Calculated properties

## CaPt2GaSi (calcium platinum gallium silicide) [P4/nmm, no. 129]
PET-MAD-S 1.6 (machine-learned potential) results
lowest ω_opt(Γ) (< 0 if imaginary): 48.53 1/cm

## Ti4CuGa5 [P4/m]
PET-OMAD-S (machine-learned potential) results
lowest ω_opt(Γ) (< 0 if imaginary): 85.41 1/cm

## ZrV2B2 (zirconium vanadium boride) [I4/mmm, no. 139]
GGA-PBEsol results
lowest ω_opt(Γ) (< 0 if imaginary): 216.1 1/cm

## intermetallic Nb4Ir5Zn [P4/mmm, no. 123]
MACE-MPA-0 (machine-learned potential) results
lowest ω_opt(Γ) (< 0 if imaginary): 43.59 1/cm

## MnPdTe4 (manganese palladium telluride) [C2/m, no. 12]
r2SCAN meta-GGA results
remark: doubtful
lowest ω_opt(Γ) (< 0 if imaginary): 51.33 1/cm

## intermetallic Fe5Ni6Cu [Cmmm, no. 65]
r2SCAN meta-GGA results
lowest ω_opt(Γ) (< 0 if imaginary): 137.5 1/cm

## Sc7Co2Se2 (scandium cobalt selenide) [Imm2, no. 44]
MACE-MPA-0 (machine-learned potential) results
lowest ω_opt(Γ) (< 0 if imaginary): 92.97 1/cm

## K2CaBr4 (potassium calcium bromide) [C2/m, no. 12]
PET-OMat-S (machine-learned potential) results
lowest ω_opt(Γ) (< 0 if imaginary): 40.85 1/cm